At the DFT (PBEsol) level, CuSe in Fm-3m (remark: doubtful: it includes the strain energy of another functional's geometry) shows an energy relative to the P63/mmc phase of 17.23 meV per atom.
According to DFT (LDA), BN in P63/mmc (started as NiAs type) (remark: doubtful: it includes the strain energy of another functional's geometry) has an energy relative to the P63/mmc phase of 1685 meV per atom.
According to SCAN, silver in Im-3m, #229 (remark: doubtful: it includes the strain energy of another functional's geometry) has an energy relative to the P63/mmc phase of 36.31 meV per atom.
According to TPSS, rock-salt hafnium nitride in Fm-3m, #225 (remark: doubtful: it includes the strain energy of another functional's geometry) has an energy relative to the P63/mmc phase of -16.86 meV per atom.
At the PET-OMAD-S (machine-learned potential) level, indium monosulfide in P6₃/mmc, #194 (started as NiAs type) (remark: doubtful: it includes the strain energy of another functional's geometry) shows an energy relative to the P63/mmc phase of 122.3 meV per atom.
According to DFT (LDA), WC-type niobium nitride (remark: doubtful: it includes the strain energy of another functional's geometry) has an energy relative to the P63/mmc phase of -11.58 meV per atom.
According to DFT (r2SCAN), cubic Heusler Mn₃Ge (remark: doubtful) has an energy relative to the P63/mmc phase of 108.1 meV per atom.
At the optB86b-vdW level, rhombohedral graphite (carbon) in R-3m, #166 (started as C2/m) shows an energy relative to the P63/mmc phase of 0.15 meV per atom.
According to DFT (PBE), BC8 tin has an energy relative to the P63/mmc phase of 76.69 meV per atom.
According to PW91, iron(II) sulfide in Pnma, #62 (remark: doubtful: it includes the strain energy of another functional's geometry) has an energy relative to the P63/mmc phase of -31.40 meV per atom.